Calculated properties

When an O atom (bonded to 2 In, 1 Ga and 1 Zn; 2.78 Å from the defect) at an O vacancy (charge +2; the missing O was bonded to 3 In and 1 Ga; nearest metals In at 2.4 Å, In at 2.5 Å, In at 2.5 Å, Ga at 2.5 Å and Ga at 3.2 Å) in amorphous In-Ga-Zn oxide (In:Ga:Zn = 1:4:1) is calculated with LAK on r²SCAN geometries (remark: such values missed their lab check; a learned potential made the glass; includes a lasting rearrangement of the glass), the ¹⁷O C_Q is 1.89 MHz.
We ran HSE06 ΔSCF on a Ga atom (bonded to 4 O at 1.80 to 1.93 Å; 3.7 Å from the defect's centre; 0.9 Å into the amorphous HfO2 from the interface) at N on O's site with added H (charge +6; 1.2 Å into the amorphous In3GaZn2O8 from the interface) in a stack of amorphous HfO₂ film on amorphous In₃GaZn₂O₈ (remark: atoms' shifts narrowly missed their lab check; one small model of the interface; includes a wider rearrangement of the stack; atoms move off their sites; includes this model's interface dipole) and found that its E_B − ⟨E_B⟩ for Ga 2p (average taken inside the amorphous In₃GaZn₂O₈ without the defect) is 1.10 eV.
We ran transition-state theory on ωB97M-V//r²SCAN+rVV10 with a CCSD(T) cluster correction on the reaction GaCl3(g) + H* → GaCl2* + HCl(g) (exchange with a surface group; the two bonds swap partners) at a surface Ge atom on hydrogen-terminated Ge(110) surface (1.36 nm² simulation cell) (remark: not checked against measurements) and found that its log10 of the number of barrier crossings per second per free site from the gas at 1 Torr, 300 °C is -6.5, its log10 of the number of barrier crossings per second per free site from the gas at 1 Torr, 400 °C is -5.1, its log10 of the number of barrier crossings per second per free site from the gas at 1 Torr, 500 °C is -4.2, its log10 k_ads→TS (k in s⁻¹) at 300 °C is -0.2, its log10 k_ads→TS (k in s⁻¹) at 400 °C is 1.8 and its log10 k_ads→TS (k in s⁻¹) at 500 °C is 3.3.
We ran r²SCAN + T-matrix and Boltzmann transport on Fe in an interstitial position (Feᵢ) in BN (F4̄3m) (net charge -1, 1 unpaired e⁻, 1E20 defects/cc, free-carrier scattering omitted) (remark: this method missed its lab check on dopants that give free carriers; the defect's scattering is probably a little low; leaves out scattering by the defect's spin or reorientation; may not be converged in the phonon mesh) and found that its phonon thermal conductivity degradation (T = 300 K) is 72 % and its thermal resistivity increment ΔW (300 K) is 3.2 m K/kW.
When the gas-phase oxidative addition RhH(CO)3 + Cl2 → RhHCl2(CO)3 is calculated with transition-state theory with Eckart tunneling on PW6B95-D3(BJ)//ωB97X-D3(BJ) (remark: the same calculation in ωB97M-V missed its lab check on rates; spin-contaminated; may be far slower at low pressure), the log10(k_∞/cm³ molecule⁻¹ s⁻¹) at 100 °C is -22.7, the log10(k_∞/cm³ molecule⁻¹ s⁻¹) at 200 °C is -21.0, the log10(k_∞/cm³ molecule⁻¹ s⁻¹) at 300 °C is -19.8 and the log10(k_∞/cm³ molecule⁻¹ s⁻¹) at 400 °C is -18.9.
When an In atom (bonded to 6 O at 2.16 to 2.43 Å) in a-InGaZnO (In:Ga:Zn = 2:1:3) (defect-free, melt-quenched sample 4) is calculated with LAK on r²SCAN geometries (remark: such values missed their lab check, which had only other elements; a learned potential made the glass), the ¹¹⁵In quadrupole coupling C_Q (eQV_zz/h) is 211 MHz.
We ran transition-state theory on PBEsol with r²SCAN+rVV10's prefactor on a single gold adatom on copper (110) subjected to 1.5% in-plane biaxial compression (remark: not checked against measurements) and found that its site-to-site jump frequency per path along the easiest direction at 25 °C is 97000 s⁻¹, its site-to-site jump frequency per path along the easiest direction at 100 °C is 2.7e+06 s⁻¹, its site-to-site jump frequency per path along the easiest direction at 250 °C is 1.2e+08 s⁻¹ and its site-to-site jump frequency per path along the easiest direction at 400 °C is 1e+09 s⁻¹.
We ran rev-vdW-DF2 on a bilayer of GaSe-type GaInS2 (S-Ga-In-S from the bottom) on GaSe-type GaInS2 (S-In-Ga-S from the bottom) sliding from AbbA BaaB to AbbA CbbC stacking (sites labeled bottom to top, uppercase for anions and lowercase for cations) (remark: not checked against measurements; this method probably binds layers somewhat too strongly) and found that its interlayer binding energy (in AbbA CbbC stacking) is 15.80 meV/Å², its activation energy for sliding out of the AbbA CbbC stacking is 19.16 meV per unit cell, its sliding barrier per area (out of AbbA CbbC stacking) is 1.587 meV/Å² and its sliding barrier height leaving AbbA BaaB stacking is 14.25 meV per unit cell.
We ran r²SCAN+rVV10 on a C atom (in C5H14OSbSiTe; bonded to 3 H and C) of the adsorbed product of the step O-Sb(OEt)2* + Te(SiMe3)2 → O-Sb(OEt)(Te(SiMe3))* + SiMe3(OEt) (earlier: Sb(OEt)3 binds at O-H and loses OEt as EtOH) on α-cristobalite SiO2(101) with 4.9 single silanols per nm² (coverage 0.61 per nm²) (remark: the product may have lower forms) and found that its C-H bond distance is 1.09 angstrom, its r(C-C) is 1.51 angstrom and its z − z(top heavy atom of the adsorbate-free surface) is 1.5 angstrom.
We ran HISS on a pair made of an Al-on-Hf substitution and an O monovacancy (Al_{Hf}–V_{O}) in monoclinic HfO₂ (4-fold Hf-coordinated O site, mean distance 2.20 Å, total magnetic moment 0 μB for q = -1 and 1 μB for q = -2) (remark: the pair isn't bound at some charges; the host also self-traps holes; such values missed their lab check) and found that its E_em for hole capture at q = -2 (vertical, if radiative) is 5.42 eV.
When an In atom (neighbours O at 2.06, 2.10, 2.12, 2.15 and 2.33 Å; nearest metal Ga at 2.94 Å) in amorphous InGaO_x (In/Ga = 1/5) (defect-free, melt-quenched sample 7) is calculated with LAK ΔSCF on r²SCAN geometries (remark: not checked against measurements; a learned potential made the glass), the In 3d binding energy relative to the average for indium in the defect-free film is 0.11 eV.
When a free-standing 0.78 nm thick (110) film of TaN (Fm-3m) (5 atomic layers, 300 K, current along [1-10]) is calculated with PBEsol on rescaled r²SCAN geometries (remark: not checked against measurements), the ballistic electrical conductance per unit transverse length is 7.74 G₀/nm, the G_ballistic/A is 0.775 ×10¹⁵ S/m², the bulk-normalized ballistic conductance per area is 0.465, the conductivity normalised by its bulk value at the same constant τ is 0.210 and the majority-spin fraction of the ballistic conductance is 56 %.